Computed values

compound  symmetry  case  theory  formation enthalpy [eV]
Re$_{3}$P$_{4}$  P$\bar{1}$  V$_{\mathrm{P}}$[0] center (next to 5 Re), supercell of 35 atoms, under rhenium-rich conditions  r2SCAN meta-GGA  2.22